Relaxed structures from a DFT study of B on Si's site next to Mg on Si's site in SiO2 (P3221)

They can include metastable forms and reference structures, such as a clean host or a free molecule. Learned potentials proposed many of the starting structures, and made any amorphous part.

A periodic cell (BMgO96Si46, net moment 1 μB), relaxed in HSE06:
144
Lattice="-12.4556 4.3147 0 -2.4911 -12.9442 0 7.4733 4.3147 10.9336" pbc="T T T"
Si -1.235 -2.053 0.019
Si -8.625 2.195 0.002
Si -6.109 -10.661 0.051
Si -8.738 -6.41 0.1
O -2.361 -6.112 0.666
O -4.795 -1.871 0.732
O -7.213 2.448 0.715
O -12.243 2.509 0.675
O -4.695 -10.43 0.765
O -7.343 -6.076 0.831
Mg -13.653 -5.391 0.756
O -9.878 -1.79 0.78
O -12.343 -2.728 0.999
O -4.831 -6.806 1.073
O -7.341 -2.484 1.051
O -9.745 1.78 1.075
O -4.706 1.784 1.142
O -9.809 -6.901 1.208
O -2.281 -2.521 1.156
O -2.197 -11.01 1.581
Si -1.278 -6.633 1.727
Si -8.73 -2.244 1.822
Si -6.135 2.01 1.835
Si -11.158 2.091 1.788
Si -6.21 -6.577 1.864
Si -3.719 -2.298 1.852
Si -3.701 -10.865 1.986
B -10.719 -6.779 2.209
O -1.774 -8.069 2.375
O -11.531 -7.835 2.48
O -9.171 -3.632 2.51
O 0.805 -3.568 2.532
O -6.629 0.646 2.533
O -6.66 -7.961 2.551
O -4.178 -3.668 2.567
O -1.809 0.71 2.602
O -1.005 -5.504 2.841
O 1.487 -1 2.814
O -10.907 -5.591 2.886
O -8.555 -1.098 2.941
O -6.03 3.173 2.949
O -6.032 -5.463 3.018
O -3.627 -1.146 2.974
O -3.805 -9.66 3.114
Si -10.043 4.406 3.55
Si -2.7 -8.629 3.645
Si -10.042 -4.414 3.612
Si -0.088 -4.392 3.59
Si -7.601 -0.003 3.646
Si -7.566 -8.692 3.666
Si -5.128 -4.318 3.697
Si -2.669 -0.069 3.695
O -3.446 -7.379 4.327
O -8.523 1.128 4.324
O 1.487 1.165 4.3
O -8.51 -7.607 4.4
O -11.034 -3.384 4.358
O -1.047 -3.372 4.382
O -6.094 -3.21 4.356
O -3.596 0.964 4.509
O 0.893 -5.14 4.624
O -1.691 -9.287 4.717
O -9.057 -5.071 4.7
O -1.663 -0.821 4.709
O -9.156 3.66 4.666
O -6.688 -0.695 4.777
O -4.115 3.549 4.751
O -4.209 -4.947 4.868
Si 1.328 -6.473 5.418
Si -1.163 -2.158 5.442
Si -8.655 2.324 5.403
Si 1.316 2.297 5.423
Si -8.637 -6.416 5.478
Si -3.662 -6.313 5.518
Si -6.185 -2.05 5.478
Si -3.686 2.204 5.528
O -7.216 2.686 6.035
O -9.711 -1.891 6.134
O 0.257 -1.868 6.136
O -4.723 -1.815 6.121
O -7.225 -6.156 6.206
O -2.268 2.457 6.248
O 2.723 2.591 6.152
O -2.265 -6.026 6.258
O 0.226 -6.83 6.537
O 0.252 1.791 6.524
O -4.73 -6.865 6.607
O -2.231 -2.578 6.575
O -7.205 -2.48 6.648
O 2.759 -2.449 6.553
O -4.785 1.847 6.644
O -7.252 6.148 6.581
Si -3.651 -2.243 7.239
Si -6.257 2.148 7.219
Si -6.154 -6.603 7.318
Si -1.152 -6.535 7.312
Si -8.653 -2.22 7.32
Si 1.337 -2.232 7.282
Si -1.136 2.017 7.305
Si 3.782 2.129 7.28
O -6.905 0.808 7.784
O -1.648 -7.906 7.995
O 3.368 -7.908 8.048
O -4.139 -3.593 7.981
O 3.29 0.778 8.001
O 0.857 -3.558 8.065
O -1.545 0.647 8.054
O -4.151 5.013 8.079
O -3.511 -1.066 8.322
O -6.011 -5.398 8.408
O -0.959 -5.404 8.441
O 3.859 -5.348 8.398
O 1.429 -1.029 8.351
O -0.972 3.18 8.408
O -6.13 3.28 8.367
O 3.924 3.298 8.378
Si -7.702 0.168 9.05
Si 2.383 -8.581 9.13
Si -4.964 -4.393 9.073
Si -2.572 -0.02 9.102
Si 2.33 0.078 9.091
Si -5.173 4.32 9.127
Si -0.07 4.313 9.103
Si -0.059 -4.285 9.179
O 3.709 -3.029 9.64
O 1.457 -7.468 9.825
O -3.505 1.118 9.755
O 1.349 1.168 9.758
O -6.102 5.432 9.822
O -1.061 5.367 9.807
O -1.05 -3.238 9.914
O -5.888 -3.228 9.956
O -4.047 -5.068 10.177
O -6.695 -0.228 10.17
O 0.872 3.682 10.247
O 0.87 -4.968 10.303
O -1.789 -0.761 10.299
O 3.217 -0.565 10.276
O -4.308 3.571 10.268
O 5.753 3.625 10.26
O -5.012 -2.492 10.601
Si 3.677 -1.995 10.868
Si -3.76 2.205 10.909
Si 1.263 2.275 10.925

A periodic cell (BMgO96Si46, charge -1), relaxed in HSE06:
144
Lattice="-12.4556 4.3147 0 -2.4911 -12.9442 0 7.4733 4.3147 10.9336" pbc="T T T"
Si -1.217 -2.044 0.031
Si -6.103 -10.651 0.054
Si -8.765 -6.418 0.086
Mg -13.838 -6.163 0.105
O -2.36 -6.132 0.636
O -4.788 -1.872 0.73
O -9.847 -1.824 0.724
O -12.239 2.516 0.709
O -7.21 2.458 0.681
O -4.682 -10.414 0.754
O -7.374 -6.09 0.832
O -4.851 -6.805 1.046
O -12.323 -2.664 1.026
O -7.321 -2.497 1.055
O -9.724 1.797 1.1
O -9.855 -6.898 1.173
O -2.278 -2.497 1.163
O -4.703 1.822 1.153
O -2.227 -11.135 1.592
Si -1.282 -6.63 1.726
Si -6.222 -6.58 1.849
Si -8.726 -2.248 1.8
Si -6.15 2.042 1.817
Si -11.137 2.099 1.804
Si -3.719 -2.303 1.857
Si -3.71 -10.868 1.997
B -10.733 -6.777 2.206
O -6.659 -7.965 2.545
O -1.789 -7.952 2.495
O -11.546 -7.832 2.48
O -9.164 -3.622 2.516
O 0.851 -3.568 2.546
O -6.634 0.674 2.519
O -4.175 -3.68 2.56
O -1.909 0.748 2.613
O -1.039 -5.423 2.781
O 1.486 -1.002 2.847
O -10.847 -5.624 2.939
O -8.562 -1.078 2.898
O -6.058 3.205 2.937
O -6.042 -5.46 2.995
O -3.652 -1.164 2.995
O -3.771 -9.663 3.107
Si -10.016 -4.416 3.627
Si -0.097 -4.378 3.566
Si -7.608 0.007 3.619
Si -10.042 4.416 3.561
Si -7.57 -8.684 3.664
Si -2.697 -8.607 3.665
Si -5.132 -4.329 3.689
Si -2.714 -0.067 3.715
O -6.099 -3.212 4.331
O -8.529 1.132 4.312
O 1.492 1.166 4.325
O -8.483 -7.586 4.415
O -3.523 -7.423 4.374
O -11.026 -3.399 4.366
O -1.029 -3.33 4.354
O 0.845 -5.163 4.614
O -3.653 0.932 4.558
O -9.011 -5.038 4.721
O -1.669 -0.795 4.706
O -6.695 -0.697 4.739
O -4.127 3.526 4.732
O -9.138 3.67 4.673
O -1.712 -9.284 4.759
O -4.228 -4.966 4.861
Si 1.301 -6.483 5.412
Si -1.176 -2.141 5.433
Si -8.661 2.32 5.399
Si 1.308 2.303 5.442
Si -8.602 -6.39 5.496
Si -3.69 -6.329 5.535
Si -6.194 -2.049 5.453
Si -3.701 2.201 5.544
O -9.746 -1.873 6.131
O -4.74 -1.805 6.097
O 0.236 -1.842 6.148
O -7.228 2.651 6.059
O -7.202 -6.134 6.232
O -2.271 -6.033 6.238
O -2.267 2.448 6.233
O 2.716 2.597 6.174
O 0.207 -6.856 6.534
O -2.252 -2.596 6.533
O 2.736 -2.457 6.532
O 0.251 1.774 6.542
O -4.731 -6.9 6.622
O -7.243 -2.467 6.6
O -7.246 6.17 6.575
O -4.784 1.886 6.686
Si -3.681 -2.299 7.215
Si -1.173 -6.542 7.302
Si -8.673 -2.209 7.3
Si 1.324 -2.225 7.276
Si -1.146 2.008 7.305
Si -6.265 2.148 7.256
Si 3.791 2.133 7.283
Si -6.133 -6.589 7.362
O -6.867 0.794 7.839
O -4.176 -3.68 7.859
O -1.673 -7.903 8.002
O 3.346 -7.892 8.039
O 3.308 0.774 7.999
O -4.184 4.993 8.044
O 0.843 -3.551 8.055
O -1.572 0.646 8.051
O -3.501 -1.1 8.275
O 1.443 -1.026 8.347
O -0.956 -5.411 8.426
O 3.834 -5.331 8.373
O -0.981 3.17 8.409
O -6.171 3.291 8.394
O 3.931 3.291 8.394
O -5.945 -5.453 8.458
Si 2.389 -8.581 9.135
Si -5.015 -4.259 9.128
Si -2.606 -0.046 9.081
Si 2.343 0.081 9.088
Si -7.736 0.171 9.068
Si -5.171 4.319 9.125
Si -0.087 4.306 9.111
Si -0.067 -4.29 9.167
O -6.265 -3.289 9.638
O 3.678 -2.994 9.597
O -3.547 1.08 9.747
O 1.357 1.17 9.748
O 1.459 -7.479 9.847
O -1.079 5.33 9.839
O -6.084 5.43 9.848
O -1.057 -3.253 9.91
O -4.92 -2.748 10.135
O -4.073 -5.088 10.15
O -4.278 3.559 10.231
O 0.878 3.673 10.239
O 0.879 -4.97 10.28
O -1.792 -0.771 10.271
O 3.219 -0.552 10.284
O -6.827 -0.257 10.259
O 5.773 3.63 10.256
Si 3.676 -1.995 10.857
Si -3.764 2.188 10.895
Si 1.271 2.271 10.921
Si -1.169 6.53 10.912

A periodic cell (BMgO96Si46, charge -2, net moment 1 μB), relaxed in HSE06:
144
Lattice="-12.4556 4.3147 0 -2.4911 -12.9442 0 7.4733 4.3147 10.9336" pbc="T T T"
Si -8.74 -6.372 0.008
B -13.722 -6.173 0.127
Si -8.645 2.289 0.074
O -12.362 -6.061 0.611
O -4.678 -10.359 0.654
O -9.746 -1.812 0.678
O -4.74 -1.812 0.703
O -12.167 2.417 0.707
O -7.138 2.373 0.694
O -7.337 -6.092 0.763
O -2.317 -6.099 0.772
O -9.855 -6.787 1.078
O -4.826 -6.84 1.052
O -2.232 -2.556 1.062
O -12.253 -2.463 1.109
O -7.246 -2.522 1.103
O -4.633 1.744 1.13
O -2.135 -10.935 1.201
O -9.636 1.661 1.226
Si -11.322 -6.506 1.718
Si -3.6 -10.781 1.788
Si -6.212 -6.545 1.82
Si -8.677 -2.253 1.797
Si -3.631 -2.244 1.797
Si -11.079 2.008 1.832
Si -6.081 1.971 1.808
Si -1.208 -6.551 1.851
O -9.157 -3.603 2.522
O -1.618 0.787 2.474
O -6.664 -7.898 2.567
O -1.674 -7.891 2.6
O -11.707 -7.835 2.558
O -4.124 -3.568 2.57
O 0.861 -3.646 2.574
O -6.552 0.618 2.551
O -11.126 -5.32 2.831
O -3.615 -9.645 2.948
O -6.01 -5.362 2.894
O -8.545 -1.076 2.889
O 1.459 -1.116 2.927
O -3.455 -1.043 2.858
O -5.969 3.141 2.911
O -1.051 -5.392 2.962
Si -7.598 -8.663 3.638
Si -10.128 -4.326 3.593
Si -7.593 -0.001 3.615
Si -2.529 0.06 3.582
Si -10.092 4.326 3.641
Si -2.636 -8.603 3.682
Si -5.082 -4.286 3.656
Si -0.095 -4.313 3.676
O -8.636 -7.635 4.308
O -8.522 1.134 4.283
O -3.488 1.112 4.343
O -3.563 -7.525 4.428
O -10.989 -3.211 4.383
O -6.037 -3.197 4.36
O -1.023 -3.195 4.362
O 1.401 1.043 4.428
O -9.202 -5.1 4.66
O -1.557 -0.643 4.658
O -9.123 3.628 4.744
O -1.697 -9.354 4.761
O -4.166 -5.015 4.754
O 0.825 -5.018 4.802
O -6.742 -0.702 4.775
O -4.169 3.61 4.762
Si -8.694 -6.441 5.395
Si -1.154 -1.995 5.435
Si -8.657 2.251 5.439
Si -3.73 -6.355 5.537
Si 1.32 -6.381 5.507
Si -6.149 -2.026 5.473
Si 1.281 2.244 5.491
Si -3.679 2.252 5.472
O -7.241 -6.224 6.013
O -4.708 -1.636 6.048
O -2.28 -6.105 6.204
O -9.723 -1.793 6.235
O 0.27 -1.761 6.157
O -7.246 2.45 6.187
O -2.268 2.537 6.195
O 2.707 2.532 6.191
O 2.72 -2.54 6.544
O -2.237 -2.375 6.535
O -4.8 -6.806 6.636
O 0.22 -6.848 6.592
O -7.198 -2.487 6.612
O -4.759 1.763 6.569
O 0.223 1.821 6.63
O -7.257 6.096 6.55
Si -3.714 -2.235 7.212
Si -6.29 -6.623 7.293
Si -1.203 -6.566 7.304
Si -8.617 -2.253 7.332
Si 1.314 -2.255 7.276
Si -6.18 1.973 7.308
Si -1.206 2.091 7.323
Si 3.8 2.066 7.283
O -4.246 -3.577 7.767
O -4.266 4.823 7.793
O -1.673 -7.926 8.025
O -9.103 -3.646 7.976
O 0.814 -3.6 8.006
O -6.632 0.603 8.017
O -1.685 0.732 8.024
O 3.318 0.705 7.998
O -3.58 -1.055 8.334
O -1.037 -5.405 8.403
O 1.469 -1.101 8.394
O 3.97 3.21 8.405
O -1.072 3.25 8.43
O -6.408 -5.624 8.475
O 3.957 -5.446 8.482
O -6.084 3.105 8.454
Si -5.108 4.257 9.036
Si 2.448 -8.651 9.111
Si -0.113 -4.311 9.125
Si -2.653 -0.008 9.088
Si 2.387 0.007 9.111
Si -0.139 4.355 9.147
Mg -5.253 -4.305 9.168
Si -7.535 -0.047 9.209
O 1.516 -7.54 9.815
O 3.955 -3.189 9.795
O -3.586 1.083 9.823
O 1.439 1.103 9.812
O -6.024 5.366 9.77
O -1.067 5.443 9.85
O -1.039 -3.225 9.854
O -6.411 -2.884 10.015
O 0.827 -5.032 10.22
O -1.694 -0.703 10.185
O 3.314 -0.681 10.233
O -4.143 3.615 10.167
O 0.819 3.624 10.232
O 5.853 3.585 10.228
O -6.651 -0.617 10.404
O -4.158 -4.953 10.54
Si 1.373 -6.376 10.923
Si 3.775 -2.064 10.927
Si 6.352 2.204 10.895
Si -3.704 2.259 10.911
Si 1.305 2.261 10.931

A periodic cell (BMgO96Si46, net moment 1 μB), relaxed in DD-r2SCAN (41.7% exact exchange):
144
Lattice="-12.2604 4.2471 0 -2.4521 -12.7414 0 7.3562 4.2471 10.7833" pbc="T T T"
Si -5.992 -10.477 0.043
Si -1.189 -2.002 0.01
Si -8.602 -6.293 0.089
O -2.284 -5.995 0.628
O -11.988 2.455 0.617
O -4.564 -10.273 0.707
O -9.664 -1.763 0.716
O -4.657 -1.821 0.667
O -7.036 2.419 0.654
O -7.19 -5.985 0.766
Mg -13.382 -5.256 0.802
O -12.105 -2.674 1.008
O -4.71 -6.712 1.074
O -7.159 -2.446 1.074
O -9.523 1.748 1.104
O -9.621 -6.792 1.222
O -2.188 -2.488 1.165
O -4.575 1.747 1.159
O -2.1 -10.851 1.562
Si -1.243 -6.529 1.703
Si -6.101 -6.5 1.821
Si -3.636 -2.278 1.811
Si -8.569 -2.234 1.786
Si -10.954 2.03 1.759
Si -6.018 1.952 1.8
Si -3.603 -10.727 1.929
B -10.563 -6.692 2.181
O -1.749 -7.959 2.323
O -11.36 -7.75 2.431
O -9.037 -3.624 2.422
O -6.552 0.592 2.445
O -6.579 -7.88 2.466
O -4.138 -3.643 2.476
O 0.794 -3.561 2.458
O -1.763 0.648 2.509
O -10.795 -5.509 2.841
O -1.008 -5.441 2.843
O 1.443 -1.026 2.813
O -8.444 -1.127 2.933
O -5.949 3.072 2.943
O -5.957 -5.418 2.993
O -3.574 -1.164 2.955
O -3.737 -9.553 3.067
Si -9.924 -4.335 3.541
Si -0.108 -4.306 3.546
Si -9.909 4.331 3.511
Si -7.473 -8.554 3.608
Si -2.673 -8.495 3.588
Si -5.067 -4.254 3.626
Si -2.64 -0.053 3.626
Si -7.503 -0.009 3.586
O -3.43 -7.248 4.23
O -10.883 -3.261 4.237
O -8.411 1.138 4.225
O 1.439 1.171 4.228
O -8.412 -7.443 4.28
O -1.058 -3.242 4.26
O -6.02 -3.135 4.252
O -3.562 1.025 4.357
O 0.841 -4.995 4.63
O -9.024 3.635 4.646
O -1.672 -9.106 4.678
O -8.974 -4.958 4.66
O -1.668 -0.735 4.703
O -6.59 -0.65 4.729
O -4.073 3.561 4.731
O -4.144 -4.835 4.802
Si 1.324 -6.339 5.345
Si -8.503 2.295 5.332
Si -8.493 -6.293 5.389
Si -3.585 -6.193 5.426
Si -1.132 -2.081 5.363
Si -6.068 -2.003 5.389
Si -3.608 2.202 5.434
Si 1.32 2.287 5.355
O -7.053 2.614 5.928
O -9.507 -1.85 6.014
O -4.597 -1.796 5.983
O 0.305 -1.83 6.007
O 2.747 2.56 6.023
O -7.064 -6.047 6.06
O -2.167 -5.937 6.108
O -2.174 2.416 6.104
O -4.607 -6.732 6.545
O 0.283 -6.744 6.488
O -2.141 -2.536 6.518
O 2.761 -2.424 6.498
O 0.313 1.784 6.491
O -7.079 6.039 6.53
O -7.042 -2.446 6.578
O -4.652 1.803 6.572
Si -3.578 -2.233 7.129
Si -6.127 2.073 7.12
Si -6.047 -6.498 7.205
Si -1.118 -6.466 7.2
Si -8.495 -2.206 7.215
Si 1.327 -2.224 7.178
Si -1.102 1.968 7.202
Si 3.746 2.068 7.177
O -6.772 0.736 7.661
O -1.652 -7.835 7.826
O -4.085 -3.582 7.828
O 3.217 0.716 7.837
O -8.962 -3.58 7.891
O 0.813 -3.55 7.91
O -1.539 0.594 7.897
O -4.105 4.911 7.917
O -3.491 -1.084 8.229
O -5.952 -5.326 8.316
O 3.801 -5.306 8.32
O 1.377 -1.055 8.27
O -1.002 3.095 8.332
O -6.04 3.181 8.277
O 3.85 3.194 8.305
O -0.973 -5.373 8.357
Si -7.576 0.152 8.935
Si 2.332 -8.451 9.001
Si -4.917 -4.308 8.952
Si -0.09 -4.229 9.047
Si -2.562 -0.018 8.963
Si 2.271 0.073 8.954
Si -0.1 4.245 8.968
Si -5.108 4.257 8.989
O 3.656 -2.956 9.475
O 1.418 -7.317 9.647
O -3.475 1.143 9.57
O 1.318 1.19 9.584
O -1.062 5.334 9.625
O -6.028 5.386 9.638
O -1.071 -3.162 9.736
O -5.794 -3.107 9.782
O -4.015 -4.945 10.075
O -6.592 -0.191 10.077
O 0.834 3.664 10.128
O 0.835 -4.858 10.189
O -1.794 -0.713 10.182
O 3.15 -0.529 10.15
O -4.248 3.565 10.152
O 5.66 3.612 10.153
O -4.914 -2.419 10.443
Si 3.638 -1.948 10.709
Si -3.683 2.198 10.745
Si 1.269 2.267 10.766
Si -1.109 6.437 10.779

A periodic cell (BMgO96Si46, charge -1), relaxed in DD-r2SCAN (41.7% exact exchange):
144
Lattice="-12.2604 4.2471 0 -2.4521 -12.7414 0 7.3562 4.2471 10.7833" pbc="T T T"
Si -1.168 -1.991 0.028
Si -5.983 -10.469 0.057
Si -8.626 -6.305 0.083
Mg -13.581 -6.012 0.149
O -2.281 -6.007 0.593
O -7.038 2.443 0.637
O -4.554 -10.267 0.722
O -9.638 -1.805 0.671
O -4.653 -1.822 0.673
O -11.982 2.46 0.66
O -7.22 -6 0.778
O -4.726 -6.71 1.047
O -12.089 -2.625 1.028
O -7.143 -2.465 1.072
O -9.5 1.755 1.133
O -9.666 -6.797 1.194
O -2.187 -2.462 1.175
O -4.578 1.783 1.172
O -2.138 -10.985 1.602
Si -1.252 -6.548 1.692
Si -6.108 -6.509 1.81
Si -3.639 -2.287 1.82
Si -8.564 -2.248 1.768
Si -10.931 2.027 1.782
Si -6.033 1.987 1.791
Si -3.623 -10.743 1.97
B -10.571 -6.7 2.192
O -1.795 -7.867 2.412
O -11.385 -7.751 2.427
O -9.023 -3.626 2.431
O -6.558 0.62 2.433
O -6.568 -7.893 2.461
O -4.132 -3.663 2.469
O -11.422 0.667 2.464
O -1.86 0.662 2.534
O -1.037 -5.392 2.789
O -10.709 -5.566 2.936
O -8.444 -1.117 2.895
O 1.446 -1.044 2.857
O -5.97 3.103 2.944
O -5.958 -5.429 2.982
O -3.606 -1.192 2.985
O -3.717 -9.573 3.096
Si -0.114 -4.312 3.517
Si -9.907 4.333 3.524
Si -7.465 -8.547 3.614
Si -2.671 -8.485 3.61
Si -9.879 -4.346 3.571
Si -5.062 -4.274 3.624
Si -7.504 -0.006 3.562
Si -2.69 -0.069 3.662
O -1.034 -3.213 4.22
O -6.02 -3.15 4.234
O -8.409 1.131 4.225
O -8.365 -7.416 4.301
O -3.494 -7.298 4.289
O -10.861 -3.283 4.252
O 1.447 1.16 4.265
O -3.618 0.987 4.417
O 0.8 -5.023 4.621
O -8.995 3.639 4.646
O -1.673 -9.104 4.708
O -8.898 -4.914 4.697
O -6.583 -0.659 4.69
O -1.686 -0.735 4.717
O -4.071 3.537 4.721
O -4.148 -4.859 4.8
Si 1.311 -6.352 5.341
Si -8.498 2.29 5.329
Si -8.437 -6.264 5.416
Si -1.14 -2.091 5.355
Si -6.066 -2.01 5.365
Si 1.328 2.295 5.373
Si -3.596 -6.211 5.451
Si -3.614 2.195 5.459
O -7.054 2.586 5.947
O -9.525 -1.83 6.009
O -4.598 -1.802 5.953
O 0.287 -1.822 6.017
O 2.759 2.568 6.04
O -7.019 -6.027 6.096
O -2.156 -5.948 6.094
O -2.165 2.397 6.1
O 0.283 -6.766 6.493
O -2.153 -2.6 6.474
O -7.065 -2.427 6.539
O 2.749 -2.425 6.482
O 0.328 1.789 6.517
O -7.054 6.062 6.532
O -4.585 -6.759 6.581
O -4.644 1.841 6.623
Si -3.591 -2.294 7.102
Si -1.12 -6.472 7.196
Si -8.502 -2.191 7.199
Si 1.323 -2.214 7.175
Si -1.096 1.972 7.212
Si -6.128 2.082 7.156
Si 3.77 2.077 7.18
Si -6.008 -6.482 7.263
O -4.12 -3.651 7.738
O -6.739 0.736 7.714
O -1.654 -7.83 7.842
O 3.246 0.719 7.837
O -8.972 -3.557 7.89
O 0.817 -3.537 7.914
O -1.524 0.608 7.919
O -4.119 4.899 7.899
O -3.442 -1.096 8.145
O -0.955 -5.376 8.347
O 3.777 -5.28 8.295
O 1.391 -1.039 8.259
O -1.009 3.108 8.333
O -6.072 3.204 8.298
O 3.868 3.194 8.32
O -5.882 -5.371 8.379
Si -2.573 -0.037 8.942
Si 2.287 0.085 8.949
Si -7.617 0.171 8.948
Si 2.348 -8.446 9.011
Si -4.963 -4.168 9.015
Si -0.084 -4.232 9.044
Si -5.097 4.261 8.992
Si -0.109 4.253 8.981
O 3.62 -2.908 9.427
O -6.178 -3.165 9.495
O -3.505 1.106 9.559
O 1.332 1.206 9.568
O 1.429 -7.326 9.677
O -1.069 -3.178 9.739
O -1.067 5.325 9.651
O -6.004 5.386 9.669
O -4.846 -2.623 9.939
O -4.056 -4.945 10.085
O -4.215 3.549 10.122
O 0.834 3.663 10.134
O 0.856 -4.857 10.178
O -1.799 -0.729 10.161
O 3.147 -0.507 10.16
O -6.733 -0.199 10.164
O 5.688 3.619 10.154
Si 3.638 -1.939 10.697
Si -3.685 2.175 10.734
Si 1.276 2.267 10.764
Si -1.127 6.465 10.77

A periodic cell (BMgO96Si46, charge -2, net moment 1 μB), relaxed in DD-r2SCAN (41.7% exact exchange):
144
Lattice="-12.2604 4.2471 0 -2.4521 -12.7414 0 7.3562 4.2471 10.7833" pbc="T T T"
Si -6.002 -10.496 0
Si -8.597 -6.246 0.006
Si -3.628 -6.25 0.001
Si -6.066 -1.993 0.003
B -13.5 -6.052 0.133
Si -8.494 2.288 0.072
O -4.569 -10.187 0.618
O -12.137 -5.956 0.573
O -9.547 -1.787 0.633
O -6.983 2.348 0.648
O -7.175 -5.999 0.704
O -2.228 -5.989 0.722
O -4.626 -1.766 0.655
O -11.938 2.383 0.67
O -9.665 -6.668 1.104
O -4.698 -6.727 1.094
O -7.087 -2.48 1.136
O -2.159 -2.512 1.087
O -12.013 -2.429 1.138
O -2.071 -10.774 1.209
O -9.443 1.65 1.236
O -4.523 1.725 1.164
Si -11.142 -6.422 1.699
Si -3.534 -10.633 1.765
Si -6.108 -6.465 1.798
Si -1.177 -6.465 1.829
Si -8.531 -2.242 1.78
Si -3.57 -2.224 1.774
Si -5.984 1.924 1.792
Si -10.893 1.958 1.81
O -1.616 0.733 2.402
O -11.549 -7.753 2.496
O -6.593 -7.821 2.488
O -1.68 -7.8 2.534
O -9.038 -3.595 2.452
O -4.103 -3.55 2.488
O -11.423 0.613 2.504
O -6.488 0.57 2.481
O -10.991 -5.273 2.839
O -3.58 -9.539 2.946
O -5.964 -5.317 2.901
O -8.443 -1.104 2.9
O -3.431 -1.065 2.867
O 1.41 -1.137 2.931
O -5.921 3.056 2.922
O -1.058 -5.339 2.962
Si -2.52 0.066 3.536
Si -7.517 -8.522 3.591
Si -2.628 -8.464 3.638
Si -10.005 -4.251 3.55
Si -5.044 -4.216 3.605
Si -0.119 -4.235 3.626
Si -7.506 -0.001 3.574
Si -9.966 4.259 3.602
O -8.525 -7.457 4.217
O -1.031 -3.085 4.25
O -8.419 1.15 4.203
O -3.467 1.146 4.243
O -3.548 -7.366 4.335
O -10.848 -3.099 4.276
O -5.976 -3.103 4.27
O 1.343 1.068 4.34
O -1.564 -0.575 4.646
O -1.699 -9.158 4.744
O -9.096 -4.966 4.656
O -4.128 -4.889 4.72
O -9.008 3.61 4.726
O -4.14 3.601 4.738
O 0.777 -4.882 4.788
O -6.651 -0.641 4.753
Si -8.554 -6.307 5.333
Si 1.301 -6.248 5.434
Si -6.046 -1.968 5.406
Si -1.125 -1.934 5.361
Si -8.514 2.237 5.375
Si -3.615 2.247 5.399
Si 1.265 2.236 5.426
Si -3.67 -6.226 5.464
O -7.096 -6.11 5.917
O -4.595 -1.618 5.948
O 0.311 -1.73 6.038
O -2.21 -6.006 6.085
O -9.537 -1.751 6.119
O -7.089 2.415 6.073
O -2.19 2.514 6.072
O 2.704 2.497 6.074
O 0.252 -6.747 6.535
O 2.72 -2.503 6.504
O -2.155 -2.346 6.484
O -4.639 1.733 6.519
O -7.104 5.995 6.506
O -4.694 -6.694 6.584
O -7.051 -2.44 6.561
O 0.257 1.799 6.589
Si -3.64 -2.238 7.114
Si -6.185 -6.529 7.202
Si -1.182 -6.49 7.205
Si -8.48 -2.227 7.238
Si 1.298 -2.243 7.184
Si -6.069 1.925 7.214
Si -1.188 2.041 7.226
Si 3.745 2.013 7.191
O -4.184 -3.587 7.608
O -4.215 4.726 7.672
O -8.994 -3.614 7.84
O -1.686 -7.85 7.872
O 0.768 -3.587 7.861
O -6.546 0.561 7.889
O -1.705 0.677 7.861
O 3.23 0.655 7.855
O -1.051 -5.372 8.334
O -3.552 -1.105 8.269
O 1.408 -1.124 8.325
O 3.876 3.125 8.333
O -6.336 -5.562 8.394
O 3.863 -5.384 8.402
O -6.006 3.03 8.37
O -1.099 3.158 8.365
Si -5.052 4.197 8.92
Si 2.376 -8.51 8.994
Mg -5.177 -4.242 9.038
Si -0.149 -4.246 9.004
Si -2.648 -0.012 8.962
Si 2.311 0.008 8.992
Si -0.176 4.289 9.024
Si -7.445 -0.039 9.093
O 3.866 -3.099 9.636
O -3.564 1.105 9.649
O 1.382 1.129 9.649
O -5.965 5.316 9.611
O 1.456 -7.384 9.659
O -1.065 -3.135 9.678
O -1.078 5.41 9.679
O -6.325 -2.818 9.851
O 0.783 -4.908 10.125
O -1.69 -0.641 10.081
O 3.23 -0.627 10.134
O -4.101 3.601 10.07
O 0.771 3.612 10.133
O 5.741 3.571 10.124
O -6.574 -0.569 10.3
O -4.095 -4.82 10.431
Si 6.261 2.194 10.748
Si -3.635 2.244 10.764
